Calculated properties

- orthorhombic Sc$_2$SiS [Cmcm]: r2SCAN lattice constant a 3.813 Å, cell parameter along the b axis 20.31 Å, cell length c 3.698 Å
- V2SeS [Pmc21]: r2SCAN formation energy -0.83 eV/atom
- tetragonal HfGeO$_4$ [P$\bar{4}$2$_1$m], (100) facet, 11.6 Å film: PBEsol E$_{vac}$ − E$_{VBM}$ 7.58 eV
- MgZnSn3O8 [Cm], neutral Sn vacancy (site 2 of 2), 26-atom cell, from the pure elements: r2SCAN+D3(BJ) formation enthalpy 11.35 eV
- rhombohedral Ru$_2$Pt$_3$ [R$\bar{3}$m]: PBEsol density of states N(E) averaged over approximately E$_F$ ± 0.4 eV 1.056 states/eV per atom
- trigonal Ca$_2$Zn$_6$Si$_3$ [P31m], neutral Ca-on-Zn antisite defect (7-fold site), 33-atom cell, from the pure elements: r2SCAN formation enthalpy 0.89 eV
- trigonal InAlSbAs [P3m1], (11$\bar{2}$0) facet, 13.0 Å film: N12 calculated band gap 0.75 eV
- delta-Al3Ni2 [P-3m1], (11-20) surface, 8.0 Å film: PBEsol calculated band gap 0.00 eV
- tetragonal CuO [I4/m], (100) facet, 6.8 Å film: PBEsol work function 4.78 eV; vs lab value: CuO (C2/c): work function 5.34 eV (photoemission)
- rhombohedral Ti$_2$Ta$_2$Ru$_3$Cu [R3m], Ag-on-Cu substitution, 1 in 4: BEEF-vdW density of states N(E) averaged over approximately E$_F$ ± 0.4 eV 0.806 states/eV per atom
- tetragonal CuZn$_2$Al [I4/mmm], (100) facet, 7.5 Å film: HSE06 calculated band gap 0.00 eV
- rhombohedral SrHfO$_3$ [R$\bar{3}$], neutral Li interstitial defect, 30-atom cell, from the pure elements: WC (remark: doubtful: it includes the strain energy of another functional's geometry) formation enthalpy 0.88 eV